Simulation summary

Within r²SCAN's bands fitted to HSE06's (with spin-orbit coupling), SnS (P213) (temperature: 300, bands: hse06, carriers: holes, doping: 19) is found to have a band-gap energy of the bands employed, from HSE06 with spin-orbit coupling (SOC) of 1.98 eV.
Within r²SCAN's bands fitted to HSE06's (with spin-orbit coupling), monoclinic ordered SnTe₀.₅Se₀.₅ (P2₁, #4) (temperature: 600, bands: hse06, carriers: electrons, doping: 19) is found to have a band-gap energy of the bands employed, from HSE06 with spin-orbit coupling (SOC) of 0.89 eV.
monoclinic InRbSb₄ (C2, #5) (temperature: 600, bands: hse06, carriers: electrons, doping: 19) was studied in r²SCAN's bands fitted to HSE06's (with spin-orbit coupling), where its band-gap energy of the bands employed, from HSE06 with spin-orbit coupling (SOC) equals 1.46 eV.
Within r²SCAN's bands fitted to HSE06's (with spin-orbit coupling), AgCuHgSiTe4 (I-4) (temperature: 600, bands: hse06, carriers: holes, doping: 19) is found to have a band-gap energy of the bands employed, from HSE06 with spin-orbit coupling (SOC) of 0.90 eV.
Within r²SCAN's bands fitted to HSE06's (with spin-orbit coupling), monoclinic ordered SnTe₀.₇₅Se₀.₂₅ (Pm, #6) (temperature: 900, bands: hse06, carriers: electrons, doping: 19) is found to have a band-gap energy of the bands employed, from HSE06 with spin-orbit coupling (SOC) of 0.64 eV.
Within r²SCAN's bands fitted to HSE06's (with spin-orbit coupling), tetragonal CdSb₂ (I4₁22, #98) (temperature: 300, bands: hse06, carriers: holes, doping: 19) is found to have a band-gap energy of the bands employed, from HSE06 with spin-orbit coupling (SOC) of 0.34 eV.
Within r²SCAN's bands fitted to HSE06's (with spin-orbit coupling), trigonal Zn₂MgP₂ (P-3m1, #164) (temperature: 600, bands: hse06, carriers: electrons, doping: 19) is found to have a band-gap energy of the bands employed, from HSE06 with spin-orbit coupling (SOC) of 1.22 eV.
Within r²SCAN's bands fitted to HSE06's (with spin-orbit coupling), Cu3HgZn2GaSiTe8 (P222) is found to have a band-gap energy of the bands employed, from HSE06 with spin-orbit coupling (SOC) of 0.76 eV.
Within r²SCAN's bands fitted to HSE06's (with spin-orbit coupling), beta-Ga2Se3 (Cc) is found to have a band-gap energy of the bands employed, from HSE06 with spin-orbit coupling (SOC) of 2.04 eV.
Within r²SCAN's bands fitted to HSE06's (with spin-orbit coupling), tetragonal Ga₂Te₅ (digallium pentatelluride) (I4/m, #87) (temperature: 600, bands: hse06, carriers: electrons, doping: 19) is found to have a band-gap energy of the bands employed, from HSE06 with spin-orbit coupling (SOC) of 1.44 eV.
cubic In₂Ni₂O₇ (Fd-3m, #227) (temperature: 900, bands: hse06, carriers: electrons, doping: 19) was studied in r²SCAN's bands fitted to HSE06's (with spin-orbit coupling), where its band-gap energy of the bands employed, from HSE06 with spin-orbit coupling (SOC) equals 2.33 eV.
cubic Sn₅Ag₃P₆ (I-43m, #217) (temperature: 600, bands: hse06, carriers: holes, doping: 19) was studied in r²SCAN's bands fitted to HSE06's (with spin-orbit coupling), where its band-gap energy of the bands employed, from HSE06 with spin-orbit coupling (SOC) equals 0.96 eV.
Within r²SCAN's bands fitted to HSE06's (with spin-orbit coupling), tetragonal PdBa₄P₂ (I-42d, #122) (temperature: 600, bands: hse06, carriers: electrons, doping: 19) is found to have a band-gap energy of the bands employed, from HSE06 with spin-orbit coupling (SOC) of 1.00 eV.
Within r²SCAN's bands fitted to HSE06's (with spin-orbit coupling), cubic Cu₃TaTe₄ (copper tantalum telluride) (P-43m, #215) (temperature: 600, bands: hse06, carriers: electrons, doping: 19) is found to have a band-gap energy of the bands employed, from HSE06 with spin-orbit coupling (SOC) of 1.65 eV.
Within r²SCAN's bands fitted to HSE06's (with spin-orbit coupling), rhombohedral Sn₂CuIr₂ZrHfLi (R3m, #160) (temperature: 600, bands: hse06, carriers: holes, doping: 19) is found to have a band-gap energy of the bands employed, from HSE06 with spin-orbit coupling (SOC) of 1.07 eV.
monoclinic Mo₄Lu₂O₁₅ (P2₁/c, #14) was studied in r²SCAN's bands fitted to HSE06's (with spin-orbit coupling), where its band-gap energy of the bands employed, from HSE06 with spin-orbit coupling (SOC) equals 4.92 eV.
Within r²SCAN's bands fitted to HSE06's (with spin-orbit coupling), tetragonal BiSr₄AsO (I4mm, #107) is found to have a band-gap energy of the bands employed, from HSE06 with spin-orbit coupling (SOC) of 1.22 eV.
Within r²SCAN's bands fitted to HSE06's (with spin-orbit coupling), HgS (C2/c) (temperature: 900, bands: hse06, carriers: electrons, doping: 19) is found to have a band-gap energy of the bands employed, from HSE06 with spin-orbit coupling (SOC) of 2.30 eV.
Te4S (P3221) (temperature: 300, bands: hse06, carriers: electrons, doping: 19) was studied in r²SCAN's bands fitted to HSE06's (with spin-orbit coupling), where its band-gap energy of the bands employed, from HSE06 with spin-orbit coupling (SOC) equals 0.90 eV.
tetragonal TaCuAg₂Te₄ (P-42m, #111) (temperature: 600, bands: hse06, carriers: holes, doping: 19) was studied in r²SCAN's bands fitted to HSE06's (with spin-orbit coupling), where its band-gap energy of the bands employed, from HSE06 with spin-orbit coupling (SOC) equals 1.70 eV.
cubic Si₁₉C₄ (P-43n, #218) (temperature: 900, bands: hse06, carriers: holes, doping: 19) was studied in r²SCAN's bands fitted to HSE06's (with spin-orbit coupling), where its band-gap energy of the bands employed, from HSE06 with spin-orbit coupling (SOC) equals 1.48 eV.
Within r²SCAN's bands fitted to HSE06's (with spin-orbit coupling), monoclinic Cd₃Se₂S (Cc, #9) is found to have a band-gap energy of the bands employed, from HSE06 with spin-orbit coupling (SOC) of 1.60 eV.
tetragonal SnBaP₂ (I-42d, #122) (temperature: 600, bands: hse06, carriers: electrons, doping: 19) was studied in r²SCAN's bands fitted to HSE06's (with spin-orbit coupling), where its band-gap energy of the bands employed, from HSE06 with spin-orbit coupling (SOC) equals 1.39 eV.
cubic WYRaRbO₆ (F-43m, #216) (temperature: 900, bands: hse06, carriers: electrons, doping: 19) was studied in r²SCAN's bands fitted to HSE06's (with spin-orbit coupling), where its band-gap energy of the bands employed, from HSE06 with spin-orbit coupling (SOC) equals 3.89 eV.